Simulation summary

| Compound | Symmetry | Method | Mean Bader charge on iron atoms [e] | Mean Bader charge on gold atoms [e] | Mean Bader charge on bromine atoms [e] |
|---|---|---|---|---|---|
| FeAuBr5 | #15 | r2SCAN+U+rVV10 | 1.40 | 0.47 | -0.37 |